Calculated properties

Within MS-B86bl, LaRhSi2 (Cmcm) (under uniaxial strain of -1% in the [010] direction) is found to have a density of states within about 0.2 eV of the Fermi level of 0.520 states/eV per atom.
Within DFT (r2SCAN), Hf4MgN5 (I4/m) (under uniaxial strain of +0.75% in the [001] direction) is found to have a mean transverse strain of -0.124 %.
Ag2In4BiSbSe4 (C222) (on the lattice of Ag2In4BiSbTe4) was studied in DFT (r2SCAN), where its mean distance to the nearest neighbour equals 2.802 Å and its mean distance from the Se site to its 4 nearest neighbours equals 2.791 Å.
Cl2CrO2 (P21) (at a pressure of 1.5 GPa) was studied in HSE06+D3, where its calculated band gap equals 3.5 eV.
ScInGaAlSe6 (R3) was studied in MS1, where its electron effective mass equals 0.58 m_e.
Within optPBE-vdW, Mo2WAl (P4/mmm) is found to have a volume of 16 Å³/atom.
Within DFT-PBEsol, BaO6SbV (P312) is found to have an onset of strong absorption (10 per μm) of 2.486 eV, a reflectance at 589 nm of 20.64 %, a refractive index at 589 nm of 2.663, an extinction coefficient at 589 nm of 0.070, a refractive index at 193 nm of 1.595 and an extinction coefficient at 193 nm of 1.067.
Cd2Hg2SSe3 (Pm) was studied in hybrid DFT (HSE06), where its mean distance from the Cd site to its 4 nearest neighbours equals 2.645 Å.